DFT results

Formula & Space group & System & Theory & Remark & Result \\
\hline
ScInGa₂O₆ & No. 146 & ε_biax = +0.75% in the (0001) plane & PBEsol & - & out-of-plane strain ε_⊥ for the (0001) orientation -0.676 % \\
Pt3NiSi4 & Pm & -1% biaxial strain in the (001) plane & PBE & - & theoretical E_gap 0.00 eV \\
Sn₃Ge₃N₈ & No. 174 & - & HSE06@PBE & - & theoretical E_gap 2.00 eV \\
PbAlS₂F & No. 123 & - & HSE06@PBE & - & theoretical E_gap 0.96 eV \\
FeNiGe & P63/mmc & +2.4% biaxial strain in the (11-20) plane & PBE & - & N(E) within ~0.2 eV of E_F 0.758 states/eV per atom; spin polarization near E_F -44.89 %; largest on-site spin moment 2.369 μB; E_strain 1.730 meV per atom; mean in-plane normal stress in the tension-positive convention 2.948 GPa \\
CoAgGa₂ & No. 38 & - & PBE & - & average volume per atom 17.1 Å3/atom \\
Sr₂TiIrO₆ & No. 127 & - & PBE+U & doubtful: the average over energy may be far from the value at the Fermi level itself, and can even change the other way & N(E) within ~0.4 eV of E_F 0.328 states/eV per atom \\
Sr₂HfNbO₆ & No. 123 & - & PBEsol & - & average volume per atom 13.4 Å3/atom \\